Simulation summary

ωB97X-D3(BJ) run on transition state of the gas-phase oxidative addition Ru(acac)2(CO) + HI → RuH(acac)2I(CO), singlet path, step 2 of 2; acac: acetylacetonate finished: I-H bond length (bond that breaks during the reaction) = 3.04 Å, MBO of the I–H bond that breaks in the reaction = 0.00, Ru–I distance (bond formed in the reaction) = 2.64 Å, MBO(Ru–I) for the bond formed during the reaction = 1.06, Ru–H distance (bond formed in the reaction) = 1.61 Å, MBO(Ru–H) for the bond formed during the reaction = 0.60